Formula & Symmetry & Method & Result \\
\hline
Ta4SnB3 & P63/mmc & r2SCAN meta-GGA & E_f -0.6 eV per atom \\
LaPd2Si2 & P4/nmm & r2SCAN meta-GGA & mean atomic volume 18 Å³/atom \\
KCuPuSeS2 & P21/m & r2SCAN+rVV10 & density of states at the Fermi level 0.46 per eV per atom \\
C16H17ClO4 & P-1 & r2SCAN+rVV10 & Vzz(Cl) 34.8 ×10²¹ V/m²; asymmetry parameter η of the Cl EFG tensor 0.15; absolute value of the nuclear quadrupole coupling constant of chlorine 68.8 MHz; highest Cl NQR frequency 34.6 MHz \\
Y2HfAlN & P4/mmm & r2SCAN meta-GGA & shortest Hf–N distance 2.19 Å; shortest Y–N distance 2.39 Å; shortest Y–Al distance 3.24 Å \\
Mg3RhCu2 & P-3m1 & r2SCAN meta-GGA & E_f -0.2 eV per atom \\
Y6SbAs2Se3 & C2/m & r2SCAN+rVV10 & mean atomic volume 25 Å³/atom \\
HT-TiPtGe & Pnma & r2SCAN meta-GGA & abs. cross section per particle volume (small sphere in water, 400–700 nm) 13 μm²/μm³; abs. cross section per particle volume (small sphere in water, 700–1350 nm) 3.7 μm²/μm³ \\
La4IrPd2 & C2/m & r2SCAN meta-GGA & Vzz(Pd) -6.17 ×10²¹ V/m²; asymmetry parameter η of the Pd EFG tensor 0.48; absolute value of the nuclear quadrupole coupling constant of palladium 98.4 MHz; highest Pd NQR frequency 28.3 MHz \\
C18H16Cl4N2O2 & P-1 & r2SCAN+rVV10 & average volume of carbon atoms by Bader partitioning 9.2 Å³; average volume of hydrogen atoms by Bader partitioning 5.8 Å³; average volume of oxygen atoms by Bader partitioning 17.0 Å³; average volume of nitrogen atoms by Bader partitioning 12.6 Å³; average volume of chlorine atoms by Bader partitioning 28.9 Å³ \\
ScZr3 & P63/mmc & r2SCAN meta-GGA & worst-axis ρ0λ 21.1 ×10⁻¹⁶ Ω m² \\
Eu3In2P4 & Pnnm & r2SCAN+rVV10 & real part of the dielectric function at 633 nm 10; imaginary permittivity ε″ at 633 nm 4.0 \\